HSE06@PBE run on ordered SnS1.5Se0.5 (Cm, No. 8), nanosheet, N = 2 layers (remark: doubtful) finished: ionization potential (IP) = 6.98 eV
HSE run on half-Heusler ZrIrAs (110) surface, 4.3 Å thick film finished: ionization potential (IP) = 3.84 eV
GGA-PBEsol run on LuYO4, (010)-cut slab, ≈7-Å-thick layer, indices in the ordered crystal's lattice basis finished: ionization potential (IP) = 4.23 eV
HLE16 run on B2PSb (R3m), (11-20) surface, 6.9 Å film finished: ionization potential (IP) = 6.26 eV
HISS run on Cu2SnCl6 (R3, No. 146), nanosheet, N = 2 layers (remark: doubtful) finished: ionization potential (IP) = 7.56 eV
MGGAC run on ordered Hf0.5Zr0.5S1.5Se0.5 (C2/m, No. 12), nanosheet, N = 3 layers (remark: doubtful) finished: ionization potential (IP) = 6.82 eV
GGA-PBEsol run on ordered In0.25Al0.75As0.75Sb0.25 (010) surface (Cm, No. 8), 6.3 Å thick film finished: ionization potential (IP) = 5.19 eV
r²SCAN run on ZnO (001) surface (Pnma, No. 62), 7.8 Å thick film finished: ionization potential (IP) = 5.43 eV [measured: ZnO (P63mc): ionisation energy 7.82 eV (photothreshold)]